Simulation summary

Q: What does r2SCAN+rVV10 give for a-Al0.73Ta0.27O1.77 (remark: a learned potential made the glass; this method failed its lab check; its conductivities tend to be low)?
A: The Allen–Feldman κ at 100 K is 0.405 W/(m·K), the Allen–Feldman κ at 150 K is 0.617 W/(m·K), the Allen–Feldman κ at 200 K is 0.781 W/(m·K), the Allen–Feldman κ at 250 K is 0.903 W/(m·K), the Allen–Feldman κ at 400 K is 1.11 W/(m·K) and the Allen–Feldman κ at 500 K is 1.18 W/(m·K).